Computed values

Calculations on HfGaAl(100) (P4/nmm) (d_slab = 9.6 Å) with PBEsol yield a D(E) averaged from about 0.2 eV below to about 0.2 eV above EF of 0.595 states/eV per atom.

Calculations on a film, in (101) orientation, of AuCu₈ (~10 Å thick ({311} of the parent cubic lattice), outermost Cu replaced by Ag) with HSE06 yield a D(E) averaged from about 0.2 eV below to about 0.2 eV above EF of 0.233 states/eV per atom.